DFT results

formula & space group & method & remark & result & lab value \\
\hline
Sn4TeS3 & Pm-3m & r2SCAN & - & density 5.446 g/cm³; mean distance to the nearest neighbour 2.986 Å; lattice constant a 5.972 Å; mean distance from Te to its 6 nearest neighbours 2.986 Å; mean distance from S to its 6 nearest neighbours 2.986 Å & - \\
MgCd$_{5}$SSe$_{2}$Te$_{3}$ & Cm & PBE & - & density 5.032 g/cm³; mean distance to the nearest neighbour 2.675 Å; lattice constant a 16.59 Å; lattice constant b 4.497 Å; lattice constant c 10.65 Å; β of the conventional cell 105.6 ° & - \\
In3Al2GaS3Se3 & Cm & PBE+D3(BJ) & - & density 4.407 g/cm³; mean distance to the nearest neighbour 2.487 Å; lattice constant a 6.573 Å; lattice constant b 11.38 Å; lattice constant c 16.14 Å; β of the conventional cell 90.00 ° & - \\
TiGe$_{2}$O$_{6}$ & C2 & PBEsol & - & density 3.499 g/cm³; lattice constant a 9.531 Å; lattice constant b 4.983 Å; lattice constant c 5.780 Å; β of the conventional cell 91.51 °; mean distance from Ti to its 4 nearest neighbours 1.809 Å & - \\
CsH2AsO4 & P21/m & r2SCAN & - & density 3.654 g/cm³; mean distance to the nearest neighbour 1.493 Å; lattice constant a 5.113 Å; lattice constant b 6.429 Å; lattice constant c 7.908 Å; β of the conventional cell 106.8 ° & CsH2AsO4 (I-42d): density = 3.53 g/cm³ (single crystal) \\
ScHfZr3AlN2 & P3m1 & PBEsol & - & density 6.827 g/cm³; mean distance to the nearest neighbour 2.453 Å; lattice constant a 3.225 Å; lattice constant c 14.91 Å; mean distance from Hf to its 3 nearest neighbours 2.221 Å; mean distance from Zr to its 3 nearest neighbours 2.255 Å & - \\
Hg4SnGeSe8 & C2 & PBE & - & density 6.610 g/cm³; mean distance to the nearest neighbour 2.562 Å; lattice constant a 8.300 Å; lattice constant b 11.85 Å; lattice constant c 8.304 Å; β of the conventional cell 90.06 ° & - \\
Y$_{2}$ScAl$_{2}$InN$_{6}$ & C2/m & r2SCAN & - & density 5.568 g/cm³; mean distance to the nearest neighbour 2.175 Å; lattice constant a 16.75 Å; lattice constant b 3.182 Å; lattice constant c 5.625 Å; β of the conventional cell 108.9 ° & - \\
Li$_{2}$CuAgS$_{2}$ & P$\bar{4}$m2 & PBEsol & - & density 4.435 g/cm³; mean distance to the nearest neighbour 2.450 Å; mean distance from Cu to its 10 nearest neighbours 2.673 Å; mean distance from Ag to its 10 nearest neighbours 2.740 Å & - \\
Ti4Al3Si4Ge & C2 & r2SCAN & - & density 4.182 g/cm³; mean distance to the nearest neighbour 2.588 Å; lattice constant a 8.796 Å; lattice constant b 8.395 Å; lattice constant c 4.919 Å; β of the conventional cell 90.40 ° & - \\
In$_{2}$Ga$_{3}$AlSb$_{2}$As$_{4}$ & Cm & r2SCAN & - & density 5.247 g/cm³; mean distance to the nearest neighbour 2.526 Å; lattice constant a 21.91 Å; lattice constant b 4.212 Å; lattice constant c 6.919 Å; β of the conventional cell 90.10 ° & - \\
Si2CSn & I-42d & PBEsol & - & density 4.649 g/cm³; mean distance to the nearest neighbour 2.104 Å; lattice constant a 5.234 Å; lattice constant c 9.748 Å; mean distance from Sn to its 4 nearest neighbours 2.562 Å & - \\
ZrTiV$_{2}$Si$_{8}$ & C222 & r2SCAN & - & density 4.633 g/cm³; mean distance to the nearest neighbour 2.511 Å; lattice constant a 8.232 Å; lattice constant b 8.525 Å; lattice constant c 4.757 Å; mean distance from Ti to its 10 nearest neighbours 2.630 Å & - \\
TiCo5 & R32 & PBE & doubtful & density 8.339 g/cm³; mean distance to the nearest neighbour 2.486 Å; lattice constant a 4.399 Å; lattice constant c 12.21 Å; mean distance from Ti to its 12 nearest neighbours 2.530 Å; mean distance from Co to its 12 nearest neighbours 2.523 Å & - \\
SnGeSi10 & Cm & PBE & - & density 3.005 g/cm³; mean distance to the nearest neighbour 2.386 Å; lattice constant a 6.838 Å; lattice constant b 11.84 Å; lattice constant c 6.838 Å; β of the conventional cell 109.5 ° & - \\
ReWS$_{2}$Se$_{2}$ & Pm & PBE+D3(BJ) & - & density 9.006 g/cm³; mean distance to the nearest neighbour 2.430 Å; mean distance from W to its 6 nearest neighbours 2.484 Å; mean distance from Re to its 6 nearest neighbours 2.459 Å & - \\